First-principles data

Compound & Space group & Case & Functional & ΔE_form(H_i, q = +1, EF = E_VBM) for a H2 gas reservoir [eV] \\
\hline
barium metaniobate & P4, tetragonal & H_i & r²SCAN, against HSE06's band edges & -2.73 \\
Cd2SiO4 & Fd-3m & interstitial H & r²SCAN, against HSE06's band edges & -1.43 \\
strontium scandate & Cmcm, orthorhombic & H_i & r²SCAN, against HSE06's band edges & -2.27 \\